Computed values

| Compound | Case | Method | Remark | Result |
|---|---|---|---|---|
| N substituting for O together with added F near the amorphous SiO2/amorphous InGaZnO4 interface (structural model 2) | 6.4 Å into the amorphous InGaZnO4 from interface 1 | hybrid DFT (HSE06) | one site in one model; this method missed its lab check | isotropic hyperfine coupling constant A_iso of the 14N nucleus with the most spin density, charge state +1 37.1 MHz |
| O vacancy with 2 N in place of 2 O beside it near the interface of amorphous Al2O3 on bixbyite In2O3(001) | 0.0 Å into the bixbyite In2O3 from interface 1 | hybrid DFT (HSE06) | one site in one model; the defect moves or rebonds away from this site; this method missed its lab check | isotropic hyperfine coupling constant A_iso of the 14N nucleus with the most spin density, charge state +1 21.9 MHz |
| an O vacancy with added N near the interface of amorphous HfO2 on amorphous InGaZn4O7 | 1.0 Å into the amorphous HfO2 from interface 1 | hybrid DFT (HSE06) | one site in one model; this method missed its lab check | isotropic hyperfine coupling constant A_iso of the 14N nucleus with the most spin density, charge state +2 29.7 MHz |
| N-decorated O vacancy near the interface of amorphous Al2O3 on amorphous InGaZnO4 | 2.4 Å into the amorphous InGaZnO4 from interface 1 | hybrid DFT (HSE06) | one site in one model; its depth differs with its charge; this method missed its lab check | isotropic hyperfine coupling constant A_iso of the 14N nucleus with the most spin density, charge state +3 25.4 MHz |